Computed values

1. wurtzite cadmium monosulfide, Na_Cd: DD-RSH-CAM nearest-neighbour Na–S distance, charge state +1 2.53 Å, displacement of Na from the lattice site in charge state +1 0.65 Å, nearest-neighbour Na–S distance, charge state -1 2.62 Å, displacement of Na from the lattice site in charge state -1 0.03 Å
2. 1T-HfS2 in P-3m1, interstitial Na: DD-RSH-CAM nearest-neighbour Na–S distance, charge state +1 2.65 Å
3. 3R-moly disulfide, Na_Mo: DD-RSH-CAM nearest-neighbour Na–S distance, charge state -3 2.56 Å, displacement of Na from the lattice site in charge state -3 0.02 Å